| formula | symmetry | system | theory | result |
|---|---|---|---|---|
| Ag1 Au1 Ti2 | P2/m | 4 + 4 superlattice | r2SCAN | mean interatomic distance between silver and its 12 nearest neighbouring atoms 2.894 Å; mean interatomic distance between gold and its 12 nearest neighbouring atoms 2.880 Å |
| Ag2 Au2 Pd1 | Pmmm | 1 + 1 superlattice | r2SCAN | mean interatomic distance between silver and its 12 nearest neighbouring atoms 2.878 Å |